First-principles data

Within r2SCAN meta-GGA, KCd4Bi3 (R-3m) (no spin) is found to have a heat of formation of -0.16 eV/atom.
Si3O6N (Cmc21) was studied in r2SCAN meta-GGA, where its heat of formation equals -2.71 eV/atom.
AgF₄ (Fdd2, orthorhombic) was studied in r2SCAN+rVV10, where its heat of formation equals -0.92 eV/atom.
Within r2SCAN+rVV10, MgSnAsP (I2₁2₁2₁, orthorhombic) is found to have a heat of formation of -0.40 eV/atom.
CaMn₂O₄ (P2₁/m, monoclinic) was studied in r2SCAN+U+rVV10, where its heat of formation equals -2.42 eV/atom.
Ti₂TaN₃ (Immm, orthorhombic) was studied in r2SCAN meta-GGA, where its heat of formation equals -1.66 eV/atom.
Within r2SCAN+U, CdNiCrO₄ (Imma, orthorhombic) is found to have a heat of formation of -1.61 eV/atom.
Within r2SCAN+rVV10, BaHgS₂ (Pmc2₁, orthorhombic) is found to have a heat of formation of -1.40 eV/atom.
Within r2SCAN+U, CuCoF6 (Imma) is found to have a heat of formation of -1.88 eV/atom.
Within r2SCAN+U+rVV10, LiV(OH)6 (R3) is found to have a heat of formation of -1.45 eV/atom.
RbPt2Te2 (I4/mmm) (no spin) was studied in r2SCAN meta-GGA, where its heat of formation equals -0.40 eV/atom.
Within r2SCAN meta-GGA, GdPd₂Si (Pnma, orthorhombic) is found to have a heat of formation of -0.96 eV/atom.